RPBE//rev-vdW-DF2 run on reaction Rh(cod)Cp(g) + 1/9 (CH3)3CNH2(g) → Rh(s) + 5/6 cod(g) + 7/6 CpH(g) + 5/18 CH3CCH(g) + 1/9 HCN(g), cod: 1,5-cyclooctadiene (remark: this method missed its lab check, putting depositions too far uphill) finished: electronic reaction energy = 0.86 eV, reaction free energy with each gas at 1 bar (200 °C) = -0.41 eV, reaction free energy with each gas at 1 bar (300 °C) = -0.65 eV, reaction free energy with each gas at 1 bar (400 °C) = -0.89 eV